Computed values

## pristine CoSi₂(111) terminated by a complete Si–Co–Si triple layer, surface Co atom (bonded to 7 Si, and to Si of the adsorbate; 0.4 Å below the adsorbate-free surface's top heavy atom) beside reacted SiHCl3 (split into Cl2Si (on Co and Si), H (on Si) and Cl (on Co and Si)), surface coverage 0.91 nm⁻²
r2SCAN ΔSCF on r2SCAN+rVV10 geometries results
remark: its lab check passed, but had no case like this; its calibration, in a metal, may not carry over; other products may be lower
core-level Co 2p3/2 binding energy (from the Fermi level, calibrated to one measured line): 778.93 eV

## clean Co(0001) surface, surface Co atom (bonded to H and 9 Co; level with the adsorbate-free surface's top heavy atom; one of 2 alike) beside reacted SiHCl3 (split into Cl2Si (on Co), H (on Co) and Cl (on Co)), surface coverage 1.19 nm⁻²
RPBE ΔSCF on r2SCAN+rVV10 geometries results
remark: its lab check passed, but had no case like this; its calibration, in a metal, may not carry over; other products may be lower; about the mean of a spin-split line
core-level Co 2p3/2 binding energy (from the Fermi level, calibrated to one measured line): 778.14 eV